Simulation summary

At the HSE06 level, Mg on Si's site next to interstitial O in beta-Si3N4 [P63/m] (remark: Mg_Si–O_i(0) can rearrange into a lower defect; Mg_Si–O_i can rearrange into a lower defect) shows an association energy (isolated defects minus complex) for Mg(Si)⁰ + Oᵢ⁰ -> (Mg(Si)-Oᵢ)⁰ of 1.40 eV.
At the HSE06 level, a Nb(U) center in O₈PbSe₂U [Pmc2₁] shows an ε(+/2+) − Ev of 0.73 eV, an Ec − ε(+/2+) of 2.82 eV, an ε(−/+) − Ev of 1.17 eV and an Ec − ε(−/+) of 2.38 eV.